Computed values

CHCHCHC* on N-precovered Ir(111), 3.9 N nm⁻², cell cross-section 1.03 nm^2 by rev-vdW-DF2 -> shortest C–Ir bond length between adsorbate and surface 1.96 angstrom, longest intra-adsorbate C-C bond length 1.47 angstrom, longest carbon-hydrogen bond length in the adsorbate 1.10 angstrom